First-principles data

Q: What does r2SCAN-D4/SMD//B3LYP-D4 give for the aqueous oxidation of the Si-Si bond of Si(SiH3)(PH2)(OH)-SiH3 (a cluster model of silicon with phosphorus) by H2O2 (3 further explicit waters, etchant at 1 mol/L, multistep oxidation) (remark: this method missed its lab check)?
A: The complexation free energy at 25 °C (reactant complex minus separated reactants) is 19.8 kJ mol⁻¹, the first transition-state Gibbs energy referenced to infinitely separated reactants (silicon–oxygen bond formation and 2 hydrogen transfers, 25 °C) is 96.9 kJ mol⁻¹, the Gibbs free energy of the intermediate (adduct) relative to the separated reactants at 25 °C is 61.0 kJ mol⁻¹, the G_rel of TS2 (Si–O formation, Si–Si and O–O scission, 2 × H transfer, 25 °C, zero at isolated reactants) is 59.5 kJ mol⁻¹ and the free energy of the product complex with respect to the isolated reactants at 25 °C is -502.0 kJ mol⁻¹.

Task: estimate the PBE0-D3(BJ)/SMD//B3LYP-D4 result for the aqueous cleavage of the Si-O bond of Si(OH)3-OPO(OH)2 (a cluster model of phosphosilicate glass) by HF with H3O⁺ (3 further explicit waters, etchant at 1 mol/L, its parts already together, associative path) (remark: this method missed its lab check).
Answer: complexation free energy at 25 °C (reactant complex minus separated reactants) -3.9 kJ mol⁻¹, first transition-state Gibbs energy referenced to infinitely separated reactants (silicon–fluorine bond formation and 2 hydrogen transfers, 25 °C) 29.6 kJ mol⁻¹, ΔG for forming the first intermediate, an adduct, from the separate reactants at 25 °C -16.9 kJ mol⁻¹, free energy of the hydrogen-transfer transition state TS2 with respect to the isolated reactants at 25 °C -7.5 kJ mol⁻¹, relative Gibbs energy of the adduct INT2 (25 °C, separated reactants as zero) -13.0 kJ mol⁻¹ and ΔG(TS3, Si–O cleavage) vs. separated reactants at 25 °C -0.8 kJ mol⁻¹

Task: estimate the PBE0-D3(BJ)/SMD//B3LYP-D4 result for Al-N bond breaking by HF2⁻(aq) in AlN modeled as an Al(OH)2(H2O)-NHAl(OH)2(H2O) cluster (3 further explicit waters, etchant at 1 mol/L, a path on which the metal first binds the new group) (remark: this method missed its lab check; includes the metal's uptake of water; the metal may hold too few waters; forms with a further bridge, which can be much lower, were left out).
Answer: complexation free energy at 25 °C (reactant complex minus separated reactants) -8.7 kJ mol⁻¹, G_rel of the 1st TS (forming Al–F bond, 25 °C, zero at separated reactants) 24.9 kJ mol⁻¹, Gibbs free energy at 25 °C of intermediate Int1 (after the metal binds a new ligand other than water, before bond cleavage) referenced to the infinitely separated reactants -36.4 kJ mol⁻¹, G_rel(TS2) at 25 °C (Al–F bond making, isolated reactants = 0) 7.4 kJ mol⁻¹, second-intermediate free energy referenced to the free reactants (bond not yet broken, entering group other than water bonded to the metal, 25 °C) -58.3 kJ mol⁻¹ and ΔG(TS3, Al–N cleavage) vs. separated reactants at 25 °C -17.6 kJ mol⁻¹

Q: What does ωB97M-V/C-PCM//B3LYP-D4 give for the aqueous reaction of HF with Si(NHSiH3)2F–NHSiH3 (a molecular model of silicon nitride) to cleave the Si–N linkage (3 further explicit waters, etchant at 1 mol/L, associative path) (remark: this method missed its lab check)?
A: The complexation free energy at 25 °C (reactant complex minus separated reactants) is 34.8 kJ mol⁻¹, the first transition-state Gibbs energy referenced to infinitely separated reactants (silicon–fluorine bond formation and 2 hydrogen transfers, 25 °C) is 56.0 kJ mol⁻¹, the ΔG for forming the first intermediate, an adduct, from the separate reactants at 25 °C is 43.6 kJ mol⁻¹, the relative Gibbs energy of the adduct INT2 (25 °C, separated reactants as zero) is -1.8 kJ mol⁻¹, the ΔG(TS3, Si–N cleavage) vs. separated reactants at 25 °C is 2.9 kJ mol⁻¹ and the free energy of the product complex with respect to the isolated reactants at 25 °C is -19.8 kJ mol⁻¹.

Task: estimate the PBE0-D3(BJ)/SMD//B3LYP-D4 result for the aqueous cleavage of the Si-Si bond of Si(OH)3-SiH3 (a cluster model of silicon) by HF (3 further explicit waters, etchant at 1 mol/L, associative path) (remark: this method missed its lab check).
Answer: complexation free energy at 25 °C (reactant complex minus separated reactants) 12.4 kJ mol⁻¹, first transition-state Gibbs energy referenced to infinitely separated reactants (silicon–fluorine bond formation and 2 hydrogen transfers, 25 °C) 51.9 kJ mol⁻¹, Gibbs free energy of the intermediate (adduct) relative to the separated reactants at 25 °C 36.8 kJ mol⁻¹, Gibbs free energy change from the separate reactants to transition state 2 (Si–Si bond rupture with 3 H transfers) at 25 °C 73.0 kJ mol⁻¹ and free energy of the product complex with respect to the isolated reactants at 25 °C -100.8 kJ mol⁻¹

Task: estimate the DLPNO-CCSD(T)/CBS//B3LYP-D4 plus ωB97M-V/SMD solvation result for Si(OH)3–NHBH2 + H3O⁺(aq) (Si–N acid hydrolysis, SiBN cluster model) (3 further explicit waters, etchant at 1 mol/L, associative path) (remark: this method missed its lab check; probably too high, as the hydronium must stay beside the bond).
Answer: complexation free energy at 25 °C (reactant complex minus separated reactants) 31.4 kJ mol⁻¹, G_rel of the 1st TS (forming Si–O bond, 25 °C, zero at separated reactants) 90.4 kJ mol⁻¹, Gibbs free energy of the intermediate (adduct) relative to the separated reactants at 25 °C 72.0 kJ mol⁻¹, free energy of the second transition state (Si–N bond breaking and 2 hydrogen transfers) with respect to the isolated reactants at 25 °C 75.0 kJ mol⁻¹ and free energy of the product complex with respect to the isolated reactants at 25 °C 2.7 kJ mol⁻¹

Task: estimate the LC-ωPBE-D3(BJ)/SMD//B3LYP-D4 result for aqueous-phase oxidative attack of H2O2 on the Ge–Ge bond of a GeH2F-GeH3 cluster representing germanium (3 further explicit waters, etchant at 1 mol/L, multistep oxidation) (remark: this method missed its lab check).
Answer: complexation free energy at 25 °C (reactant complex minus separated reactants) 27.2 kJ mol⁻¹, Gibbs free energy of the intermediate (adduct) relative to the separated reactants at 25 °C 69.9 kJ mol⁻¹, Gibbs energy of the second transition state relative to the separated reactants (2 Ge-O bonds form, Ge-Ge breaks and O-O breaks, 25 °C) 152.5 kJ/mol and free energy of the product complex with respect to the isolated reactants at 25 °C -342.3 kJ mol⁻¹

Q: What does r2SCAN-D4/SMD//B3LYP-D4 give for the aqueous oxidation of the Si-Si bond of SiH(OSiH3)2-SiH3 (a cluster model of silicon's native oxide) by H2O2 (3 further explicit waters, etchant at 1 mol/L, multistep oxidation) (remark: this method missed its lab check)?
A: The complexation free energy at 25 °C (reactant complex minus separated reactants) is 32.0 kJ mol⁻¹, the Gibbs free energy of the intermediate (adduct) relative to the separated reactants at 25 °C is 55.5 kJ mol⁻¹, the TS2 free energy relative to the sum of the isolated reactants (Si-O forms as Si-Si and O-O break with H transfer, T = 25 °C) is 55.6 kJ mol⁻¹ and the free energy of the product complex with respect to the isolated reactants at 25 °C is -509.6 kJ mol⁻¹.